Simulation summary

At the B3LYP-D4/C-PCM level, the first transition state in the aqueous cleavage of the Si-H bond of SiH(SiH3)2-H (a cluster model of silicon) by HF2⁻ (4 further explicit waters, etchant at 1 mol/L, associative path; at this point: Si-F forms) shows a Si-H bond distance (bond to the leaving group) of 1.486 Å, an absolute value of the imaginary frequency of 97 cm-1, an incipient Si–F bond length of 2.180 Å and a forming bond–leaving group bond angle of 81 °. According to HSE06 on r²SCAN geometries, an In atom (bonded to 6 O; 3.65 Å from the defect) at an O vacancy (charge 0; the missing O was bonded to 1 In, 2 Ga and 1 Zn; nearest metals Ga at 1.5 Å, Ga at 1.7 Å, Zn at 2.2 Å, In at 2.4 Å and Ga at 3.5 Å) in amorphous InGaZnO4 (remark: such values missed their lab check, which had only other elements; a learned potential made the glass) has a QCC C_Q for In-115 of 175 MHz. At the r²SCAN+rVV10 level, Ruddlesden-Popper Sr3Zr2O7 ((001) film at -2% biaxial strain, space group Cmc21, the ideal Ruddlesden-Popper cell's axes a ≤ b) (remark: this method missed its lab check; r2SCAN+rVV10 missed a lab check of how strain shifts anatase's soft mode) shows a soft phonon frequency for polarization along a of 86 cm-1, an ω_soft (E ∥ b) of 86 cm-1, a polar soft-mode frequency ωSM along c of 198 cm-1, a proportion of the ionic dielectric response along a arising from the soft phonon of 0.13, a fractional soft-mode contribution to ε_ion along b of 0.13 and a relative weight of the soft mode in the phonon part of the permittivity (E ∥ c) of 0.17. According to r2SCAN, Pd_{i} diffusion in TiSi2 (Fddd) (lattice parameters a < b < c) has a m_Pd at the TS of 0.0 μ_B, a relaxation volume at the saddle point of 24.7 Å^3, a shortest Pd-Si interatomic distance at the saddle point of 2.22 Å and a shortest Pd-Ti interatomic distance at the saddle point of 2.53 Å. At the r²SCAN molecular dynamics level, the Ge primary knock-on atom (PKA) in Ge (Fd-3m) (single 17.2 eV recoil along [-1 -0.52 -0.09] in a 144-atom cell at 0 K, 4-fold Ge coordination, launched 43° from the vector to a bonded neighbour, initial line of flight passing 1.2 Å from the Ge atom 3.8 Å ahead) shows an E_kin of the PKA at 62.21 fs of 1.94 eV, an E_kin of the PKA at 87.85 fs of 0.73 eV, an E_kin of the PKA at 131.15 fs of 0.18 eV, an E_kin of the PKA at 198.65 fs of 0.08 eV, an E_kin of the PKA at 301.12 fs of 0.79 eV and an E_kin of the PKA at 447.12 fs of 0.22 eV. According to transition-state theory on r²SCAN+rVV10, tricarbonyl(1,3-cyclohexadiene)ruthenium adsorbed on pristine Ru(0001) (surface cell area 1.01 nm²) has an Arrhenius desorption activation energy of the intact molecule at 250 °C of 4.22 eV, a log10 A (s⁻¹), molecular desorption, 250 °C of 20.9, a log10(k_des/s⁻¹) for molecular desorption at 150 °C of -29.4, a log10(k_des/s⁻¹) for molecular desorption at 250 °C of -19.8, a log10(k_des/s⁻¹) for molecular desorption at 350 °C of -13.3 and a log10(k_des/s⁻¹) for molecular desorption at 450 °C of -8.6. At the HSE06 level, the point defect F_{P} in zinc-blende BP (F-43m) (each chemical potential set to the energy per atom of the pure element) (remark: not checked against measurements) shows a defect formation energy at mid-gap of 2.34 eV, a q minimizing the formation energy E_f(q) at EF = Eg/2 above the VBM of 0.00 e, a formation energy (charge +1, Fermi level at VBM) of 1.54 eV, a formation energy (charge 0, Fermi level at VBM) of 2.34 eV and a formation energy (charge -1, Fermi level at VBM) of 4.11 eV. At the r²SCAN on HSE06 geometries level, the point defect P_{Si} in sinoite (Si2N2O) (charge 0, spin 1/2, about C1 symmetry, nucleus: N with 2 Si at 1.71 Å and 1 P at 1.81 Å, 1.81 Å from the atom with the most spin) (remark: this charge is never the stable one) shows a ¹⁴N nuclear quadrupole coupling constant of -2.44 MHz and a ∫(ρ↑ − ρ↓) dV over the atom's Voronoi cell of 0.207 electrons. According to HSE06, C_{O}–C_{O} in α-quartz SiO2 (charge +1, spin 1/2, about C1 symmetry, nucleus: Si with 2 O at 1.57 Å and 2 C at 1.82 to 1.87 Å, 1.87 Å from the atom with the most spin) (remark: this charge is never the stable one; the isotropic part lacks core polarization) has a ²⁹Si HFC Axx (principal value of smallest magnitude) of 50.2 MHz, a median-magnitude eigenvalue of A(²⁹Si) of 50.4 MHz and a silicon-29 hyperfine interaction along the principal axis of strongest coupling of -57.8 MHz. According to r²SCAN+rVV10, perovskite SrSnO3 ((111) film at -2% biaxial strain, space group P21/c, pseudocubic axes a ≤ b ≤ c) (remark: not checked against measurements) has a unit cell parameter a of 4.002 Å, a b-axis lattice constant of 4.007 Å, a lattice parameter c of 4.007 Å, a Vf.u. of 64.20 Å^3, a mean interoctahedral B–X–B bond angle of 157.4 ° and a maximum lattice angle deviation from 90° of 1.4 °. At the rev-vdW-DF2 level, a single In atom adsorbed on a suspended 2H-MoTe2 monolayer shows a stable defect charge q (EF = midgap) of 1 e. At the rev-vdW-DF2//r²SCAN+rVV10 level, the reaction O-H* + Hf(NMe2)4 → O-Hf(NMe2)3* + HNMe2 (Hf(NMe2)4 = tetrakis(dimethylamido)hafnium) at a full inhibitor layer of butanal (bound by butanal + H* → C4H9O*; 3.0 per nm²) on hydroxylated m-ZrO2(-111) surface (4.5 bridging OH/nm²) (surface cell area 1.33 nm²) (remark: not checked against measurements; the separated products may be too high) shows an E(separated products) − E(separated reactants) of -0.62 eV. According to r2SCAN, vacancy-assisted diffusion of substitutional F on O sites in bixbyite In2O3 (path: the lowest for long-range travel, charge +3) (remark: the pair may not be bound; a rival form or path lies close; not checked against measurements) has a lowest principal component of the activation elastic dipole tensor, transition state minus the orientation average of the ground state (positive if the crystal expands) of -1.8 eV, a second-largest eigenvalue of the migration dipole tensor P_sad − ⟨Pgs⟩, ground state averaged over its orientations, positive sign for dilation of 5.0 eV and a highest principal value of the activation elastic dipole tensor (saddle point minus orientation-averaged ground state, positive for expansion) of 6.6 eV. At the r²SCAN+rVV10 level, rock salt AlN with Mg on 4.17% of the cation sites and Ta on 2.08% of the cation sites (stress-free, one quasi-random Al45Mg2TaN48 cell) shows an average Bader charge per Al atom of 2.54 e, an average Bader charge per Ta atom of 2.68 e, an average Bader charge per Mg atom of 1.71 e and an average Bader charge per N atom of -2.51 e. At the LAK on r²SCAN geometries level, an In atom (bonded to 5 O; 3.06 Å from the defect) at interstitial H (charge +1; as a hydroxyl; nearest metals Ga at 2.4 Å, Ga at 2.5 Å, Ga at 2.6 Å, Ga at 2.6 Å and In at 2.7 Å) in amorphous In-Ga-Zn oxide (In:Ga:Zn = 1:4:1) (remark: such values missed their lab check, which had only other elements; a learned potential made the glass) shows a QCC C_Q for In-115 of -353 MHz. At the LDA level, polar orthorhombic (Pca21) HfO2 ((101) film at +1% biaxial strain, single domain, axis 1 the long one and 3 along the polarization as counted from fluorite) (remark: not checked against measurements) shows an effective d33 of a film clamped by its substrate, along the film normal of -2.45 pm/V. According to LDA, wz-Al0.75Sc0.25N with a cation-site Ga concentration of 16.7% ((0001) epitaxial film, biaxial strain of +1%, alloy modelled by one Al28Sc12Ga8N48 SQS, spatially uniform P reversal passing through hexagonal BN-like layers) (remark: not checked against measurements) has a ferroelectric switching barrier of 228.9 meV per formula unit and a ΔE(reversed − initial), same dopant site occupancy of 4.2 meV per formula unit. At the PBEsol level, O_{i} diffusion in cubic AlAs (path: the lowest for long-range travel, charge -2) (remark: a rival form or path lies close; not checked against measurements) shows an activation volume for migration (positive when the barrier increases with pressure) of -4.7 Å^3, a strain derivative of the migration barrier for biaxial strain in the (001) plane (tensile positive), minimum over orientations of 10 meV/%, a dE_m/dε for in-plane biaxial strain, (001) plane (ε > 0 in tension, max. over orientations) of 44 meV/%, a lowest (signed) strain coefficient of the migration energy among orientations, under uniaxial tension along [110] of -57 meV/% and a maximum strain derivative of the migration barrier over orientations, uniaxial stress along [110] (tensile strain positive) of 67 meV/%. At the RPBE//rev-vdW-DF2 level, the (101) facet of ZrAl3 (I4/mmm) (outer planes as cut: Zr/Al/Zr/Al at depths of 0.0/0.5/0.9/1.4 Å, axes: 4.0 × 4.0 × 17.3 Å) (remark: not checked against measurements) shows a work function Φ of 3.20 eV. Measurements on ZrAl3 (phase not stated) find a work function of 3.31 eV (1400 K, approximate). According to RPBE//r²SCAN+rVV10, the reaction aniline → C6H6N* + H* (by C-H scission) on clean RuO2(110) surface (surface cell area 1.18 nm²) (remark: r2SCAN+rVV10 missed its lab check on barriers; its electronic state is in doubt; r2SCAN+rVV10's magnetism here may be an artefact) has a reaction barrier from the adsorbed state of 0.64 eV and an energy of the transition state with respect to the separated reactants of 0.03 eV. At the ωB97M(2)//PBE0-D3(BJ) level, the gas-phase reaction SbCl3(NCMe) → SbCl3 + MeCN (NCMe: acetonitrile) (remark: not checked against measurements; a ligand is only loosely held) shows a bond strength as the dissociation enthalpy at T = 298 K of 27.9 kJ mol⁻¹. According to LAK + Boltzmann transport with a constant relaxation time, Ba2BiSb2 (Immm) (r2SCAN-relaxed structure, a < b < c) (remark: the same calculation in r2SCAN missed its lab check on Hall coefficients for a constant mean free path; without dispersion, so weakly bound layers or chains may lie too far apart; a component's sign depends on the scattering that is assumed; so anisotropic that a polycrystal's value can lie far from the mean) has a low-field ordinary Hall constant at 295 K for a field applied along the a direction (positive if hole-like) of -3.40 ×10⁻¹⁰ m³/C, an ordinary low-field Hall coefficient RH for B ∥ b at 295 K (negative for electrons) of 13.2 ×10⁻¹⁰ m³/C, a low-field ordinary Hall coefficient RH at 295 K for B ∥ c of 7.18 ×10⁻¹⁰ m³/C and a direction-averaged initial slope dρ_H/dB of the ordinary Hall resistivity at 295 K (negative if electron-like) of 5.66 ×10⁻¹⁰ m³/C. According to r²SCAN+rVV10//rev-vdW-DF2, the decomposition of chemisorbed or physisorbed Ti(NH2)I4 to surface-bound Ti(NH)I4 and H on N/Ti-terminated TiN(100) (remark: this method puts whole depositions too far uphill) has a reaction energy with each species adsorbed separately of 0.60 eV. According to PBE0-D3(BJ)//ωB97X-D3(BJ), gaseous PdI (name: palladium monoiodide) (remark: not checked against measurements; includes a large, rough spin-orbit shift; probably a little low, as the bonds to iodine come out too short) has an EA_vert of 2.13 eV and a vertical photodetachment energy of the anion of 2.15 eV. At the optB88-vdW//rev-vdW-DF2 level, the reaction CH2CHCCH2* + O* → CH2CHCCH* + OH* on Ir(211) (remark: not checked against measurements) shows a reaction energy with each species adsorbed separately of -0.06 eV. At the LDA level, rocksalt-structured Al0.67Sc0.33N with substitutional Hf (12.5% of cation sites) and charge-compensating cation vacancies (4.17% of cation sites) (fully relaxed Al24Sc16Hf6N48 supercell, one special quasi-random structure) (remark: not checked against measurements) shows an a lattice parameter of 4.254 Å. At the r²SCAN+rVV10 level, the removal of one surface atom as AlF3(g) on AlN(10-10), with one OH on each top Al and one H on each top N, after adsorbing 6.5 HF per nm² (0.93 nm² supercell) (remark: not checked against measurements; a rebuilt layer, which a real surface needn't reach; an upper bound; the starting surface has a lower form) shows a minimum removal energy over the sites sampled, any ligands coming from the surface of 4.01 eV. According to ωB97M-V/SMD//B3LYP-D4, the first transition state in the aqueous cleavage of the Si-N bond of Si(OH)2-NH in the ring Si(OH)2NH(SiH2NH)3 (a cluster model of silicon nitride) by F⁻ (3 further explicit waters, etchant at 1 mol/L, associative path; at this point: Si-F forms) has a WBI(Si–N_leaving) of 0.73, an IAO atomic charge at the Si centre of 1.82 e, an IAO charge on the leaving N of -1.19 e and a bond order (Wiberg) of the nascent Si–F bond of 0.13. At the ωB97X-D3(BJ) level, the transition state of the gas-phase oxidative addition NbCp(CO)3 + NH3 → NbH(NH2)Cp(CO)3 (S = 0 pathway) shows an absolute value of the imaginary frequency of 1231 cm-1 and a sum of Hirshfeld atomic charges Σq over the fragment from reactant 1 of 0.16 e. According to optB88-vdW//rev-vdW-DF2, the transfer of one hydrogen atom from adsorbed CH2NH to the Mo/N-terminated β-Mo2N(001) surface to leave adsorbed CHNH (remark: not checked against measurements) has a reaction energy with each species adsorbed separately of 0.03 eV. At the r²SCAN-D4/SMD//B3LYP-D4 level, the aqueous cleavage of the Si-N bond of Si(NH2)2-NH in the ring Si(NH2)2NH(SiH2NH)2 (a cluster model of silicon nitride) by HF with H3O⁺ (3 further explicit waters, etchant at 1 mol/L, its parts already together, an alternative to the lowest path found, associative path) (remark: this method missed its lab check; ωB97M-V's Si-N barriers are far below those from measured etch rates) shows an overall free-energy barrier ΔG‡ (25 °C, largest climb from the reactants or any earlier minimum) of 28.0 kJ mol⁻¹. According to r2SCAN, Ir2Si (Pnma) (r2SCAN structure, axes b < a < c) has an average carrier speed at the Fermi level of 3.73 ×10⁵ m/s.